First-principles data

Q: What does DFT-r2SCAN give for the (111) surface of LiPt3 (space group Pm-3m)?
A: The E_ad of C using r²SCAN is 1.681 eV, the ΔE_CH3* (r2SCAN) is 0.42 eV and the r2SCAN adsorption energy of C relative to that of CH3 is 1.26 eV.

Task: estimate the DFT-r2SCAN result for HfTeO5 (space group P21/c).
Answer: CB to CB+1 separation ΔE at the CBM k-point 0.11 eV, smallest separation ΔE_min to the next band for near-edge hole states 0.00 eV, smallest principal effective mass of holes 1.59 m_0, maximum eigenvalue of the hole effective-mass tensor 19.95 m_0, energy separation between the VBM and the opposite-spin valence band edge 0.00 eV and splitting between the top two valence bands at the VBM 0.19 eV

Task: estimate the DFT-r2SCAN result for a (1 1 0)-oriented surface of V2Ru (space group I4/mmm).
Answer: surface formation energy 3.06 J/m²

Q: What does DFT-HSE06 give for Ba24MnVW6O48 (space group Fm-3m) (NSP calculation)?
A: The E_f is -2.48 eV/atom.

Q: What does DFT-r2SCAN give for V15WC8 (space group Cm)?
A: The bulk modulus B is 243 GPa.

Task: estimate the DFT-r2SCAN result for a (0 1 0)-oriented surface of ScTi2N3 (space group Immm).
Answer: surface formation energy 1.44 J/m²

Task: estimate the DFT-r2SCAN result for Hf3InN (space group Pm-3m).
Answer: volume per atom 17.6 Å^3/atom

Task: estimate the DFT-r2SCAN result for Mg12Pt60O (space group C2) (no spin).
Answer: E_f -0.41 eV/atom

Q: What does DFT-r2SCAN give for interstitial Ca in Th3P4-type Zr3N4?
A: The change in cell volume induced by one extra calcium atom is 189.2 Å³ and the change in total magnetic moment of the cell on adding one Ca atom is 0.00 μB.

Q: What does DFT-r2SCAN give for interstitial F in CuGe12Si16P3 (space group P1) (remark: may include the filling of a band)?
A: The binding energy of an extra fluorine atom to the host lattice is 2.37 eV.

Q: What does DFT-r2SCAN give for a (2-1-13)-oriented surface of Ag3SnTe3 (space group R-3)?
A: The surface formation energy is 0.19 J/m².

Task: estimate the band alignment in G0W0 (on r²SCAN's bands) result for a (0001)-oriented surface of K2Mg(CO3)2 (space group R-3m).
Answer: G0W0 ionization potential 5.95 eV and electron affinity χ of the lowest-energy surface from G_0W_0 -2.33 eV

Q: What does DFT-HSE06 give for MgMn5O8 (space group I-4m2)?
A: The volume per atom is 11.1 Å^3/atom.

Task: estimate the DFT-r2SCAN result for TbSe2 (space group P21/c).
Answer: E_f -1.84 eV/atom

Q: What does an optimally tuned hybrid (PBE-based, with a spin-orbit correction) give for BaSrZr2O6 (space group P4/mmm)?
A: The calculated band gap indirectness (E_dir − E_g) from the optimally tuned hybrid is 0.30 eV.

Task: estimate the DFT-r2SCAN result for AgZn2AlO4 (space group I-42m).
Answer: E_b (hydrogenic donor) 55.2 meV, orbit radius of a donor electron in the hydrogenic model 14.6 Å and static permittivity ε_s in the screened Coulomb potential of a point charge 8.9